DFT results

With ωB97M-V//ωB97X-D3(BJ), we obtain for the formation of RuHCl2I(CO)2 from RuCl2(CO)2 and HI by gas-phase oxidative addition a Eckart tunneling factor at the highest transition state (100 °C) of 1.4, a Eckart tunneling factor at the highest transition state (200 °C) of 1.3, a Eckart tunneling factor at the highest transition state (300 °C) of 1.2 and a Eckart tunneling factor at the highest transition state (400 °C) of 1.1. With ωB97M-V//ωB97X-D3(BJ), we obtain for the vapor-phase protonolysis (η⁵-C5H5)Ta(CO)4 + CH3OH → Ta(CH3O)(CO)4 + CpH a Eckart tunneling factor at the highest transition state (100 °C) of 1.6, a Eckart tunneling factor at the highest transition state (200 °C) of 1.3, a Eckart tunneling factor at the highest transition state (300 °C) of 1.2 and a Eckart tunneling factor at the highest transition state (400 °C) of 1.2. With ωB97M-V//ωB97X-D3(BJ), we obtain for the ligand-exchange pathway from IrCl3 + SiH(CH3)3 to IrHCl2 + SiCl(CH3)3 in the gas phase a Eckart tunneling factor at the highest transition state (100 °C) of 1, a Eckart tunneling factor at the highest transition state (200 °C) of 1, a Eckart tunneling factor at the highest transition state (300 °C) of 1 and a Eckart tunneling factor at the highest transition state (400 °C) of 1. With ωB97M-V//ωB97X-D3(BJ), we obtain for the gas-phase protolysis TaH3Cp2 + PH3 → TaH2(PH2)Cp2 + H2 a Eckart tunneling factor at the highest transition state (100 °C) of 1.1, a Eckart tunneling factor at the highest transition state (200 °C) of 1.1, a Eckart tunneling factor at the highest transition state (300 °C) of 1.1 and a Eckart tunneling factor at the highest transition state (400 °C) of 1.